First-principles data

formula	method	remark	E_f (q = 0), W-rich, μ_P from black P [eV]	E_f (q = 0), S-rich, μ_P from black P [eV]
P on W's site in free-standing monolayer 2H-WS2	rev-vdW-DF2	a lower bound, as the guest's own compounds aren't counted; not checked against measurements	5.12	2.63